Co4FeCrGe2 (R-3m) by PET-OMat-S (machine-learned potential) -> frequency of the lowest Γ-point optical mode (negative values denote imaginary frequencies) 127.7 1/cm
MoCo2 (Fd-3m) by MACE-MPA-0 (machine-learned potential) -> frequency of the lowest Γ-point optical mode (negative values denote imaginary frequencies) 21.75 1/cm
ordered Sc0.75Ga0.25N (P4/mmm) by DFT (PBEsol) -> frequency of the lowest Γ-point optical mode (negative values denote imaginary frequencies) 31.85 1/cm
ordered AlP0.4As0.6 (R3m) by DFT (PBEsol) -> frequency of the lowest Γ-point optical mode (negative values denote imaginary frequencies) 53.41 1/cm